Calculated properties

Task: estimate the r2SCAN meta-GGA result for Ca2Mg2Au4AlGa (C222) (-4.5% biaxial strain in the (010) plane) (remark: doubtful).
Answer: density of states within about 0.2 eV of the Fermi level 0.416 states/eV per atom

Q: What does OFR2 give for Ga3CuSr (I4mm, No. 107)?
A: The density of states within about 0.2 eV of the Fermi level is 0.337 states/eV per atom.

Task: estimate the WC result for MoTi2Mg (P4/mmm, No. 123).
Answer: density of states within about 0.2 eV of the Fermi level 1.056 states/eV per atom and mean Fermi velocity 2.587 10⁵ m/s

Task: estimate the r2SCAN meta-GGA result for GaNiAs (F-43m, No. 216).
Answer: density of states within about 0.2 eV of the Fermi level 0.311 states/eV per atom, mean Fermi velocity 6.951 10⁵ m/s, Drude plasma energy (mean over directions) 5.138 eV and resistivity times mean free path, ρλ (mean over directions) 13.52 10⁻¹⁶ Ω m²

Q: What does HSE06 hybrid DFT give for Ta2Se3 (P2_1/m, No. 11) ((010) biaxial strain, ε = -3%)?
A: The density of states within about 0.2 eV of the Fermi level is 0.241 states/eV per atom, the energy relative to the unstrained cell is 18.75 meV/atom and the mean in-plane stress, positive in tension is -5.712 GPa.

Task: estimate the r2SCAN meta-GGA result for AlZrSe (P4/nmm, No. 129).
Answer: density of states within about 0.2 eV of the Fermi level 0.457 states/eV per atom, Drude plasma energy (mean over directions) 4.208 eV, Drude plasma energy (in the basal plane) 5.045 eV, Drude plasma energy (along c) 1.484 eV, resistivity times mean free path, ρλ (mean over directions) 18.74 10⁻¹⁶ Ω m² and resistivity times mean free path, ρλ (in the basal plane) 13.83 10⁻¹⁶ Ω m²

Q: What does r2SCAN-L give for NbTaN (P31m, No. 157)?
A: The density of states within about 0.2 eV of the Fermi level is 0.371 states/eV per atom.

Task: estimate the r2SCAN+D3(BJ) result for NbV2MoB4 (Amm2).
Answer: density of states within about 0.2 eV of the Fermi level 0.360 states/eV per atom

Task: estimate the r2SCAN meta-GGA result for rock salt TiC (+1.5% uniaxial strain parallel to [001]).
Answer: density of states within about 0.2 eV of the Fermi level 0.128 states/eV per atom, Drude plasma energy (mean over directions) 3.815 eV, Drude plasma energy (in the basal plane) 3.807 eV, Drude plasma energy (along c) 3.830 eV, resistivity times mean free path, ρλ (mean over directions) 23.27 10⁻¹⁶ Ω m² and resistivity times mean free path, ρλ (in the basal plane) 23.29 10⁻¹⁶ Ω m²

Q: What does r2SCAN meta-GGA give for Sc2TiTe4 (Cmmm) (on the lattice of Sc2HfTe4)?
A: The density of states within about 0.2 eV of the Fermi level is 0.456 states/eV per atom, the spin polarisation near the Fermi level is 55.10 % and the largest spin moment on one atom is 1.202 μB.

Task: estimate the HSE06 hybrid DFT result for Mg3Al (Fm-3m).
Answer: density of states within about 0.2 eV of the Fermi level 0.349 states/eV per atom and mean Fermi velocity 12.39 10⁵ m/s

Task: estimate the DFT-LDA result for IrNb (Cmcm, No. 63).
Answer: density of states within about 0.2 eV of the Fermi level 0.730 states/eV per atom and mean Fermi velocity 4.003 10⁵ m/s

Task: estimate the HSE06 hybrid DFT result for La2CaTe3 (P-3m1, No. 164).
Answer: density of states within about 0.2 eV of the Fermi level 0.314 states/eV per atom

Q: What does OFR2 give for Co4RhTa (F-43m, No. 216)?
A: The density of states within about 0.2 eV of the Fermi level is 1.404 states/eV per atom, the spin polarisation near the Fermi level is -67.44 % and the largest spin moment on one atom is 1.526 μB.

Q: What does optB88-vdW give for Si2Te (Cmcm, No. 63)?
A: The density of states within about 0.2 eV of the Fermi level is 0.150 states/eV per atom.

Task: estimate the r2SCAN meta-GGA result for PdCo5 (P-3m1, No. 164) (P = 5 GPa).
Answer: density of states within about 0.2 eV of the Fermi level 0.760 states/eV per atom, spin polarisation near the Fermi level -63.52 % and largest spin moment on one atom 1.994 μB